First-principles data

PBEsol predicts that AgLi5O2S (P4/mmm, no. 123) has a static relative permittivity of 8.7.